DFT results

Compound, Space group, Theory, Remark, Result
CsRbLi4Br6, "C2/m, #12", PBEsol, -, harmonic average of the effective mass of holes over crystal directions 0.900 m0; Voigt–Reuss–Hill shear modulus 9.86 GPa; Hill Young's modulus EH 25.43 GPa; Voigt-Reuss-Hill Poisson ratio ν_VRH 0.289; polycrystalline longitudinal sound velocity 3.017 km/s
K2LiIrCl6, "I4/m, #87", SG4, doubtful, harmonic average of the effective mass of holes over crystal directions 3.309 m0
Cd3Sn2ZnO6, "C2, #5", r2SCAN, doubtful, harmonic average of the effective mass of holes over crystal directions 1.022 m0
B4AsBi3, "I-42m, #121", PBEsol, -, harmonic average of the effective mass of holes over crystal directions 0.153 m0; Voigt–Reuss–Hill shear modulus 75.49 GPa; Hill Young's modulus EH 178.6 GPa; elastic stiffness constant C11 169.8 GPa; elastic stiffness constant C12 54.77 GPa; elastic stiffness constant C13 56.81 GPa